LAK ΔSCF on r2SCAN geometries predicts that a Zn atom (neighbours O at 1.81, 1.85 and 1.97 Å; nearest metal Ga at 2.89 Å; 2.44 Å from the defect) at an O vacancy (charge +2; the missing O was bonded to 2 In and 2 Zn; nearest metals In at 2.4 Å, Zn at 2.4 Å, Zn at 2.5 Å, In at 2.7 Å and Ga at 3.4 Å) in a-InGaZnO4 at a low density of 5.24 g/cm³ (remark: not checked against measurements; a learned potential made the glass; without the cell's charged background, about 0.2 eV higher per unit of positive charge) has a core-level Zn 2p binding-energy shift (relative to its element's mean in the defect-free film) of 0.76 eV.